Simulation summary

| Formula | Symmetry | Theory | Enthalpy of formation [eV/atom] |
|---|---|---|---|
| BiSb₅Sc₆ | C2/m | r2SCAN+rVV10 | -1.1 |
| AgZn₂Zr₂ | P4/mbm | r2SCAN meta-GGA | -0.2 |
| LaPd₄Sr₃ | P4/mmm | r2SCAN meta-GGA | -0.6 |
| Na2InUBr8 | P2/m | r2SCAN+U | -1.5 |
| NbCoSn | F-43m | r2SCAN meta-GGA | -0.3 |
| BaMn2Ti2O7 | Imm2 | r2SCAN+U | -2.9 |
| Br₁₂CaCd₃Rb₄ | Im3̄m | r2SCAN+rVV10 | -1.6 |
| SbScTi | P4/nmm | r2SCAN meta-GGA | -0.8 |
| Bi₂La₆Ru | P6̄2m | r2SCAN+rVV10 | -0.7 |
| Bi₂CaCs₂Mg | P4̄m2 | r2SCAN+rVV10 | -0.8 |
| BaCl₈Sn₂V | P1̄ | r2SCAN+U+rVV10 | -1.7 |
| Co₈Mn₄Sm | I4/mmm | r2SCAN meta-GGA | 0.1 |
| BaBi₂F₁₁ | Ibam | r2SCAN meta-GGA | -2.5 |
| AuCa₃Zn | C2/m | r2SCAN meta-GGA | -0.4 |
| Ra₄SeTe₃ | Cmmm | r2SCAN+rVV10 | -2.0 |
| UPu2S5 | Pnma | r2SCAN meta-GGA | -2.1 |
| HfIn₅Zr₆ | P2/m | r2SCAN meta-GGA | -0.3 |
| AgNa₂NbSe₄ | I4̄2m | r2SCAN meta-GGA | -0.9 |
| ZnZr₈ | I4/mmm | r2SCAN meta-GGA | 0.0 |
| FeGa₃Hf₂ | P6₃/mmc | r2SCAN meta-GGA | -0.4 |
| BaMgTl | P4/nmm | r2SCAN meta-GGA | -0.4 |
| CaNi4In | F-43m | r2SCAN meta-GGA | -0.2 |
| Al₂BGdOs₂ | P4/mmm | r2SCAN meta-GGA | -0.6 |
| Au₆GaSnSr₂ | Pmmn | r2SCAN meta-GGA | -0.5 |
| CFeNiY₂ | P4/mmm | r2SCAN meta-GGA | -0.2 |
| SnV(PO4)2 | P21/m | r2SCAN+U | -2.3 |
| FeLa₆Sn₂ | Fm3̄m | r2SCAN meta-GGA | -0.5 |
| Ru₅ScZr₄ | P4/mmm | r2SCAN meta-GGA | -0.7 |
| CsCdRuCl6 | C2 | r2SCAN+rVV10 | -1.4 |
| FeCoP6 | C2/m | r2SCAN meta-GGA | -0.4 |
| Nd₂PbZn₅ | Cmcm | r2SCAN meta-GGA | -0.5 |
| Ge₃In₃La₂ | Pmmm | r2SCAN meta-GGA | -0.5 |